r²SCAN predicts that the As–H complex (As$_\text{Ga}$–H$_\text{i}$) in GaAs (charge state -1, C_3v symmetry) has a bond length H-As (at the defect, 64-site cell, one k-point) of 1.570 Å and a net spin moment of 0 μB.